With r2SCAN+rVV10 with HSE06 band edges, we obtain for substitutional palladium on the zinc site in MgZnSe2 (No. 115) (atomically ordered alloy) (remark: less sure for a partly filled d or f shell; the host's gap may be too narrow) a (+/0) CTL above the VBM of 0.62 eV, a (+/0) CTL below the CBM of 2.32 eV, a (0/-) CTL above the VBM of 1.69 eV and a (0/-) CTL below the CBM of 1.26 eV.

With r2SCAN, we obtain for substitutional bismuth on the lanthanum site in hexagonal lanthanum(III) oxide (No. 164) (spin-polarized, total moment 1 μB at charge state -1 and 0 μB at charge state -2) (remark: one charge is never the lowest (negative U); the same atoms are lower as another defect; this method missed its lab check) a (-/2-) CTL above the VBM of 3.10 eV and a (-/2-) CTL below the CBM of 1.13 eV.

Calculations on Y on Zr's site next to a vacancy of O in HfZrO4 (Pc) (an ordered alloy, in its lowest form at each charge) with DD-r2SCAN (remark: not checked against measurements) yield a (+/0) CTL above the VBM of 4.20 eV, a pressure coefficient of the (+1/0) transition level relative to the valence band maximum of -6 meV/GPa and a rate of change with pressure of EC − ET for the (+1/0) level of 19 meV/GPa.

Calculations on Nb on W's site beside P on Se's site in free-standing monolayer 2H-WSe2 with dielectric-dependent range-separated hybrid r2SCAN (remark: depends on the cell's size; such values missed their lab check) yield a (0/-) CTL above the VBM of 0.84 eV, a (0/-) CTL below the CBM of 1.73 eV and a position of the 0/-1 defect transition level relative to E_vac of -4.92 eV.

With HISS, we obtain for substitutional phosphorus on the nitrogen site in aluminium nitride (AlN) (spin-polarized, total moment 1 μB at charge state +1 and 0 μB at charge state 0) (remark: this method missed its lab check) a (+/0) CTL above the VBM of 1.30 eV and a (+/0) CTL below the CBM of 5.31 eV.

With DD-RSH-CAM, we obtain for substitutional palladium on the indium site in InAl3P4 (No. 215) (atomically ordered alloy) (remark: less sure for a partly filled d or f shell; a charge may not be stable) a (2+/+) CTL above the VBM of 0.03 eV and a (2+/+) CTL below the CBM of 2.52 eV.

With r2SCAN, we obtain for Ba on Hf's site next to a vacancy of O in monoclinic HfO2 (P21/c) (on the O site with 3 Hf neighbours at a mean 2.08 Å, net spin 1 μB at charge +1 and 0 μB at charge 0) (remark: one charge is never the lowest (negative U); this method missed its lab check) a (+/0) CTL above the VBM of 0.11 eV and a (+/0) CTL below the CBM of 4.48 eV.

With HISS, we obtain for substitutional silicon on the yttrium site in bixbyite yttrium(III) oxide (6-coordinate Y site, mean Y–O bond length 2.28 Å, spin-only moments 0 μB (charge +1) and 1 μB (charge 0)) (remark: one charge is never the lowest (negative U); this method missed its lab check) a (+/0) CTL above the VBM of 5.63 eV and a (+/0) CTL below the CBM of 0.79 eV.

Calculations on substitutional ruthenium on the gallium site in gallium monophosphide (GaP) (ground-state configuration in each charge state) with HSE06 (remark: not checked against measurements) yield a (+/0) CTL above the VBM of 0.86 eV, a pressure coefficient of the (+1/0) transition level relative to the valence band maximum of -6 meV/GPa and a rate of change with pressure of EC − ET for the (+1/0) level of -14 meV/GPa.

Calculations on the arsenic interstitial in rhombohedral perovskite lanthanum aluminum oxide with r2SCAN with HSE06 band edges (remark: a lower state may be missing; r2SCAN misplaces the host's 4f levels; the host's gap may be too narrow) yield a (3+/+) CTL above the VBM of 2.45 eV, a (3+/+) CTL below the CBM of 2.87 eV, a (+/-) CTL above the VBM of 3.95 eV and a (+/-) CTL below the CBM of 1.36 eV.

With DD-r2SCAN, we obtain for substitutional germanium on the silicon site next to the sodium interstitial in alpha-quartz silicon(IV) oxide (net spin moment: 0 μB for charge +1, 1 μB for charge 0, metastable defect configuration for charge +1) (remark: one charge is never the lowest (negative U)) a (+/0) CTL above the VBM of 7.58 eV and a (+/0) CTL below the CBM of 3.00 eV.

Calculations on substitutional phosphorus on the germanium site in Ge4SeS3 (No. 2) (ordered alloy, Wyckoff position 2i with 2 S and 1 Se neighbors at an average distance of 2.47 Å) with HSE06 (remark: this method missed its lab check) yield a (+/-) CTL above the VBM of 1.04 eV and a (+/-) CTL below the CBM of 0.59 eV.

Calculations on substitutional germanium on the zinc site in Zn4SeS3 (No. 215) (atomically ordered alloy) with G₀W₀@r2SCAN + r2SCAN relaxation energies (remark: a charge may not be stable; the host's gap may be too narrow; not converged with the cell's size; not checked against measurements) yield a (2+/+) CTL above the VBM of 1.65 eV and a (+/0) CTL above the VBM of 1.62 eV.

Calculations on interstitial Ga in amorphous Y2O3 (mean over the most stable site of each cell) with HSE06 on r2SCAN geometries (remark: not checked against measurements; a learned potential made the glass) yield a (+/0) CTL above the VBM of 4.33 eV.

Calculations on substitutional rhenium on the indium site in In3AlAs4 (No. 215) (atomically ordered alloy) with r2SCAN+rVV10 with HSE06 band edges (remark: spin-orbit coupling matters here, and is left out; less sure for a partly filled d or f shell; a charge may not be stable) yield a (2+/+) CTL above the VBM of 0.21 eV and a (2+/+) CTL below the CBM of 0.82 eV.

Calculations on a gallium-on-arsenic antisite next to an arsenic vacancy in gallium monoarsenide (GaAs) (net spin moment: 0 μB for charge +1, 1 μB for charge 0, metastable defect configuration for charge 0) with HSE06 yield a (+/0) CTL above the VBM of 0.50 eV and a (+/0) CTL below the CBM of 0.85 eV.